## A15 Cr₃Rh [Pm-3n]
r²SCAN-L results
DOS within ~0.4 eV of E_F: 1.473 states/eV per atom

## Co2Ga3Sn [Fmm2]
DFT-LDA results
DOS within ~0.4 eV of E_F: 0.638 states/eV per atom

## Pd₂In₃ [P-3m1]
r²SCAN+D3(BJ) results
DOS within ~0.4 eV of E_F: 0.265 states/eV per atom

## tetragonal ZnV₂O₄, vanadium-site Bi (Bi_V), site fraction 1/8
hybrid DFT (HSE06) results
DOS within ~0.4 eV of E_F: 0.001 states/eV per atom
total spin moment per cell: 2 μ_B
largest on-site spin moment: 1.632 μ_B

## Nb [P6₃/mmc]
r²SCAN+rVV10+SOC results
DOS within ~0.4 eV of E_F: 0.806 states/eV per atom

## Zr5TiC6 [P-1], F substituting for C (next to 6 Zr), 1 in 18
HISS results
DOS within ~0.4 eV of E_F: 0.125 states/eV per atom

## MgSc₂Ru₄Al [P4/mmm], neutral Ru vacancy (V_Ru), 32-atom supercell
WC results
DOS within ~0.4 eV of E_F: 0.997 states/eV per atom

## TiNb5 [C2/m], Hf substituting for Ti, 1 in 4
HSEsol results
DOS within ~0.4 eV of E_F: 1.162 states/eV per atom

## YCo₂SiP [I4mm], P-site S (S_P), site fraction 1/5
DFT (r2SCAN) results
DOS within ~0.4 eV of E_F: 0.434 states/eV per atom
spin polarization around the Fermi energy: 12.81 %
total spin moment per cell: 6.939 μ_B
largest on-site spin moment: 0.801 μ_B

## TiCu₃ [P6₃/mmc]
HISS results
DOS within ~0.4 eV of E_F: 0.626 states/eV per atom

## W₂Sn₂TeS₇ [P1]
BEEF-vdW results
DOS within ~0.4 eV of E_F: 0.380 states/eV per atom

## Cu₄In₃Sn [Pmm2], In-site Hg (Hg_In) (site 2 of 3), site fraction 1/12
hybrid DFT (HSE06) results
DOS within ~0.4 eV of E_F: 0.264 states/eV per atom

## Co₃Si₂Ge [P-3m1]
DFT-LDA results
DOS within ~0.4 eV of E_F: 0.801 states/eV per atom
spin polarization around the Fermi energy: -21.79 %
largest on-site spin moment: 0.431 μ_B

## Sc₄AuZnGa₂ [R-3m]
HSEsol results
DOS within ~0.4 eV of E_F: 0.442 states/eV per atom

## FeCoNi₂B₂ [Cm], Co-site Ir (Ir_Co), site fraction 1/6
DFT (r2SCAN) results
DOS within ~0.4 eV of E_F: 0.641 states/eV per atom
spin polarization around the Fermi energy: -55.26 %
largest on-site spin moment: 2.774 μ_B

## Mg₄Au₃Ge [P4/mmm], neutral Au vacancy (V_Au) (next to 6 Au and 8 Mg), 32-atom supercell
DFT (r2SCAN) results
remark: doubtful
DOS within ~0.4 eV of E_F: 0.253 states/eV per atom

## TaMo₃Se₇Te [Cm], neutral Mo vacancy (V_Mo) (next to 6 Se), 24-atom supercell
DFT (r2SCAN) results
DOS within ~0.4 eV of E_F: 0.296 states/eV per atom

## Zr₂Nb₂CN [P4mm], Zr-site Hf (Hf_Zr) (next to 1 N), 25% Hf-doped
r²SCAN+SOC results
DOS within ~0.4 eV of E_F: 0.603 states/eV per atom

## Y₃PdAg₂ [P-3m1], Pd-site Pt (Pt_Pd), site fraction 1/6
r²SCAN+SOC results
DOS within ~0.4 eV of E_F: 0.637 states/eV per atom

## Ti₅V₃Al₂N₆ [P3m1], vanadium-site Mn (Mn_V) (site 1 of 3), 11.1% Mn-doped
r²SCAN+rVV10 results
remark: doubtful: the cells may be in different spin or electronic states, so their differences needn't come from the stated change
DOS within ~0.4 eV of E_F: 0.453 states/eV per atom

## Sr2PdNiAs4 [Pm], Cu substituting for Pd, 1 in 4
DFT (PBEsol) results
DOS within ~0.4 eV of E_F: 0.407 states/eV per atom

## W₂PtAl₃ [R-3m]
AM05 results
DOS within ~0.4 eV of E_F: 0.402 states/eV per atom

## GdFeSi [P4/nmm], neutral interstitial Fe (Feᵢ), 24-atom supercell
DFT (PBEsol) results
DOS within ~0.4 eV of E_F: 0.886 states/eV per atom
spin polarization around the Fermi energy: -0.03 %
total spin moment per cell: 57.78 μ_B
largest on-site spin moment: 7.055 μ_B

## Sr2Zn4InAl3 [C222]
HSE12s results
DOS within ~0.4 eV of E_F: 0.336 states/eV per atom

## ScNbPd₁₄ [P4/mmm], Pd-site Li (Li_Pd) (site 2 of 5), site fraction 1/28
DFT (PBEsol) results
DOS within ~0.4 eV of E_F: 0.950 states/eV per atom

## Mg₅Ag₄Zn [P4/mmm]
BEEF-vdW results
remark: doubtful
DOS within ~0.4 eV of E_F: 0.274 states/eV per atom

## Hf₂Zr₂Ni₃As₈ [P-4m2], As-site Pb (Pb_As) (site 4 of 4), 6.25% Pb-doped
BEEF-vdW results
DOS within ~0.4 eV of E_F: 0.485 states/eV per atom

## 1T-NbS2 [P-3m1], Cu substituting for Nb, 1 in 9
r²SCAN+D3(BJ) results
DOS within ~0.4 eV of E_F: 0.403 states/eV per atom

## Ni₂Cu₂Al₃ [I4mm]
r²SCAN+rVV10 results
DOS within ~0.4 eV of E_F: 0.338 states/eV per atom

## La₄Bi₂AsTe [P2/m]
HSEsol results
DOS within ~0.4 eV of E_F: 0.283 states/eV per atom

## Pd4Ag5 [C2/m], Pt substituting for Pd (next to 8 Ag and 4 Pd), 1 in 16
DFT (r2SCAN) results
DOS within ~0.4 eV of E_F: 0.401 states/eV per atom

## NiHfAs₂ [Pnma]
DFT (r2SCAN) results
DOS within ~0.4 eV of E_F: 0.453 states/eV per atom